DFT results

Compound, Space group, Case, Theory, Remark, Result
zinc-blende GaAs, F-43m, "Ir on Ga's site, net spin 1 μB at charge +1 and 2 μB at charge 0", HSE06 hybrid DFT, "the spin is unsure; such barriers missed their lab check, and real ones can be far lower", "Marcus electron-capture barrier, q = +1 0.81 eV; non-radiative hole-capture barrier by Marcus theory, starting from charge state 0 0.24 eV"
diamond cubic Si, Fd-3m, "N on Si's site next to interstitial Ni, net spin 1 μB at charge 0 and 0 μB at charge -1", r2SCAN meta-GGA, "such barriers missed their lab check, and real ones can be far lower", "Marcus electron-capture barrier, q = 0 0.31 eV; non-radiative hole-capture barrier by Marcus theory, starting from charge state -1 0.10 eV"
C-type Y2O3, -, "yttrium monovacancy, at the Y site with 6 O neighbors (average distance 2.28 Å), spin moment 1 μB in the -2 charge state and 0 μB in the -3 charge state", DD-r²SCAN, "one charge is never the lowest (negative U); the host also self-traps holes; such barriers missed their lab check, and real ones can be far lower", "non-radiative hole-capture barrier by Marcus theory, starting from charge state -3 0.19 eV"
diamond (C), -, "substitutional sulfur, spin state with total moment 0 μB for defect charge +2 and 1 μB for defect charge +1", r2SCAN meta-GGA, "such barriers missed their lab check, and real ones can be far lower", "Marcus electron-capture barrier, q = +2 2.33 eV; classical activation energy for hole capture at charge +1, from the CC diagram 1.07 eV; non-radiative hole-capture barrier by Marcus theory, starting from charge state +1 1.17 eV"
4H-SiC, "P63mc, #186", "complex of vanadium incorporated on the silicon sublattice and a hydrogen interstitial defect, hexagonal Si site, spin moment 2 μB in charge state 0 and 1 μB in charge state -1, metastable in charge state 0", HSE06 hybrid DFT, "a lower electronic state was found; other motions may carry the capture; the carrier moves to other atoms on the way, and a lower barrier may exist; one vibration describes it poorly; such barriers missed their lab check, and real ones can be far lower", "non-radiative hole-capture barrier by Marcus theory, starting from charge state -1 0.03 eV"
cubic GaP, -, "niobium incorporated on the gallium sublattice, spin state with total moment 1 μB for defect charge +1 and 2 μB for defect charge 0", HISS, "such barriers missed their lab check, and real ones can be far lower", "non-radiative hole-capture barrier by Marcus theory, starting from charge state 0 0.32 eV"
wurtzite GaN, -, "complex of germanium incorporated on the gallium sublattice and a nitrogen monovacancy, spin-polarized, total moment 0 μB at charge state +2 and 1 μB at charge state +1, not the lowest-energy structure but a metastable one at charge state +1", r2SCAN meta-GGA, "the pair isn't bound at some charges; such barriers missed their lab check, and real ones can be far lower", "Marcus electron-capture barrier, q = +2 0.00 eV; classical activation energy for hole capture at charge +1, from the CC diagram 0.39 eV; non-radiative hole-capture barrier by Marcus theory, starting from charge state +1 0.27 eV"
HfZrO4, Pc, "N on O's site, on the O site with 2 Hf + 1 Zr neighbours at a mean 2.11 Å, net spin 1 μB at charge +2 and 0 μB at charge +1, in a metastable form at charge +2", HSE06 hybrid DFT, "the host also self-traps holes; such barriers missed their lab check, and real ones can be far lower", "non-radiative hole-capture barrier by Marcus theory, starting from charge state +1 0.01 eV"
α-quartz SiO2, "P3221, #154", "complex of germanium incorporated on the silicon sublattice and a hydrogen interstitial defect, spin state with total moment 0 μB for defect charge +1 and 1 μB for defect charge 0", r2SCAN meta-GGA, "it has rearranged away from the named sites; one charge is never the lowest (negative U); one vibration describes it poorly; the carrier changes its orbital on the way; from an extrapolated curve; such barriers missed their lab check, and real ones can be far lower", "Marcus electron-capture barrier, q = +1 0.03 eV; non-radiative hole-capture barrier by Marcus theory, starting from charge state 0 0.04 eV"
zinc-blende BAs, -, "titanium incorporated on the boron sublattice, spin-polarized, total moment 0 μB at charge state +1 and 1 μB at charge state 0, not the lowest-energy structure but a metastable one at charge state 0", DD-r²SCAN, "it has rearranged away from the named sites; such barriers missed their lab check, and real ones can be far lower", "non-radiative hole-capture barrier by Marcus theory, starting from charge state 0 0.61 eV"
rutile SnO2, P42/mnm, "Mn on Sn's site, net spin 4 μB at charge +1 and 3 μB at charge 0", DD-r²SCAN, "from an extrapolated curve; such barriers missed their lab check, and real ones can be far lower", "Marcus electron-capture barrier, q = +1 0.75 eV; classical activation energy for hole capture at charge 0, from the CC diagram 0.01 eV; non-radiative hole-capture barrier by Marcus theory, starting from charge state 0 0.01 eV"
antiferrodistortive SrTiO3, -, "cobalt incorporated on the titanium sublattice, spin-polarized, total moment 1 μB at charge state 0 and 2 μB at charge state -1, not the lowest-energy structure but a metastable one at charge state -1", HISS, "the spin is unsure; a lower electronic state was found; depends on the cell's size; may include a distortion of the host itself; such barriers missed their lab check, and real ones can be far lower", "Marcus electron-capture barrier, q = 0 0.42 eV; classical activation energy for hole capture at charge -1, from the CC diagram 0.00 eV; non-radiative hole-capture barrier by Marcus theory, starting from charge state -1 0.00 eV"
zinc-blende ZnS, F-43m, "S on Zn's site, net spin 1 μB at charge +1 and 0 μB at charge 0", HSE06 hybrid DFT, "other motions may carry the capture; the carrier changes its orbital on the way; such barriers missed their lab check, and real ones can be far lower", "Marcus electron-capture barrier, q = +1 2.02 eV"
hexagonal La2O3, "P-3m1, #164", "oxygen self-interstitial, spin-polarized, total moment 0 μB at charge state +2 and 1 μB at charge state +1, not the lowest-energy structure but a metastable one at charge state +1", DD-r²SCAN, "one charge is never the lowest (negative U); one vibration describes it poorly; the host also self-traps holes; from an extrapolated curve; such barriers missed their lab check, and real ones can be far lower", "non-radiative hole-capture barrier by Marcus theory, starting from charge state +1 0.27 eV"
m-HfO2, -, "complex of tungsten incorporated on the hafnium sublattice and a hydrogen interstitial defect, spin-polarized, total moment 2 μB at charge state -1 and 1 μB at charge state -2, not the lowest-energy structure but a metastable one at charge state -2", HISS, "from an extrapolated curve; such barriers missed their lab check, and real ones can be far lower", "Marcus electron-capture barrier, q = -1 0.22 eV"